Computed values

BLYP predicts that hexagonal La2O3 [P-3m1] (+1% uniaxial strain along [11-20]) (remark: doubtful) has a CBM effective mass of 1.46 m₀.
MACE-MPA-0 (machine-learned potential) predicts that trigonal Hf3WSi2C6 [P3m1, #156] has a stiffness matrix element C44 of 12.38 GPa and a polycrystalline Poisson's ratio ν (Hill average) of 0.409.
hybrid DFT (HSE06) gives trigonal Rb3BiAs6Se12 [P-3, #147] (lattice fixed to that of K3BiAs6Se12) a CBM effective mass of 0.36 m₀.
B3LYP gives trigonal CaSn2Se3 [P-3m1, #164] a computed lowest direct band-gap energy E_dir of 1.387 eV and a median optical transition energy of 4.193 eV.
SOGGA predicts that rhombohedral Ga4Al3As7 [R3, #146] (under 4 GPa pressure) has a cell volume per atom of 21 Å^3/atom.
DFT (PBEsol) gives Mn3Sn2 [Pnma] (-1.5% biaxial strain in the (001) plane) a magnetic moment of 1.3 μB/atom.
DFT (PBEsol) predicts that hexagonal MnAl6Ge2 [P-62m, #189] has a stiffness matrix element C33 of 130.7 GPa, a stiffness matrix element C44 of 53.94 GPa, a polycrystalline Poisson's ratio ν (Hill average) of 0.270, a longitudinal wave speed c_L in a polycrystal of 6.178 km s⁻¹, an aggregate shear-wave velocity V_S of 3.466 km s⁻¹ and a Θ_D (elastic) of 458.2 K.
DFT (r2SCAN) predicts that monoclinic potassium pentasulfide [C2/m, #12] has a VRH shear modulus G of 12.94 GPa, an isotropic Young's modulus in the Voigt–Reuss–Hill (VRH) scheme of 32.70 GPa, a polycrystalline Poisson's ratio ν (Hill average) of 0.263, a longitudinal wave speed c_L in a polycrystal of 4.213 km s⁻¹ and an aggregate shear-wave velocity V_S of 2.388 km s⁻¹.